{"formula": "Fe3Ir", "sg": "Pm-3n", "xc": "DFT-PBEsol", "lowest ω_opt(Γ) (< 0 if imaginary) [cm-1]": 102.2}
{"formula": "tetragonal Cs5AgCl4", "sg": "I4/mmm", "case": "+1.6% uniaxial strain along [001], other dimensions held", "xc": "DFT-r2SCAN", "lowest ω_opt(Γ) (< 0 if imaginary) [cm-1]": 15.75}
{"formula": "BaCaGa", "sg": "P4/nmm", "xc": "DFT-PBEsol", "lowest ω_opt(Γ) (< 0 if imaginary) [cm-1]": 34.95, "ρab (phonon-limited, 300 K) [μΩ cm]": 28.41, "phonon-limited resistivity along the c axis at 300 K [μΩ cm]": 87.73, "electron-phonon coupling parameter": 0.365, "mean free path of electrons at 300 K [nm]": 5.699}
{"formula": "cubic TiRu2", "sg": "Fd-3m", "xc": "AM05", "lowest ω_opt(Γ) (< 0 if imaginary) [cm-1]": -52.91}
{"formula": "hexagonal Mg2LaHgP3", "sg": "P6_3/mmc", "case": "+2.4% uniaxial strain along [11-20], other dimensions held", "xc": "DFT-r2SCAN", "lowest ω_opt(Γ) (< 0 if imaginary) [cm-1]": 23.45}
{"formula": "monoclinic Zr2NiSi", "sg": "P2_1/m", "xc": "DFT-PBEsol", "lowest ω_opt(Γ) (< 0 if imaginary) [cm-1]": 109.7}
{"formula": "tetragonal Zr2PdCu", "sg": "P4/mmm", "xc": "MACE-MPA-0 (machine-learned potential)", "lowest ω_opt(Γ) (< 0 if imaginary) [cm-1]": 68.45}
{"formula": "rhombohedral Zn2SiGeSe6", "sg": "R3", "case": "+1.5% uniaxial strain along [0001], other dimensions held", "xc": "HSE06+D3(BJ)", "lowest ω_opt(Γ) (< 0 if imaginary) [cm-1]": 48.53}
{"formula": "hexagonal Cu3C", "sg": "P6_322", "xc": "DFT-PBEsol", "lowest ω_opt(Γ) (< 0 if imaginary) [cm-1]": 81.06}
{"formula": "tetragonal Mg4SSe2Te", "sg": "P-4m2", "case": "+1.6% uniaxial strain along [110]", "xc": "DFT-r2SCAN", "lowest ω_opt(Γ) (< 0 if imaginary) [cm-1]": 54.98, "average ε∞": 4.380, "static refractive index n(0) averaged over directions": 2.093}
{"formula": "MoNi6In", "sg": "P4/mmm", "xc": "PET-OMat-S (machine-learned potential)", "lowest ω_opt(Γ) (< 0 if imaginary) [cm-1]": 111.8}
{"formula": "monoclinic In4Se5S", "sg": "Cm", "case": "-1.2% uniaxial strain along [010]", "xc": "PET-OMat-S+D3(BJ) (machine-learned potential)", "lowest ω_opt(Γ) (< 0 if imaginary) [cm-1]": 19.44}